Calculated properties

crystal, case, method, remark, ¹¹⁵In NMR quadrupolar coupling parameter C_Q [MHz]
amorphous InGaZnO₄ (a-InGaZnO₄), "In atom (bonded to 6 O; 3.62 Å from the defect) at an O vacancy (charge +2; the missing O was bonded to 2 Ga and 1 Zn; nearest metals Zn at 1.9 Å, Ga at 2.1 Å, Ga at 2.7 Å, In at 3.6 Å and Ga at 3.8 Å)", LAK on r2SCAN geometries, "such values missed their lab check, which had only other elements; a learned potential made the glass; includes a lasting rearrangement of the glass", -310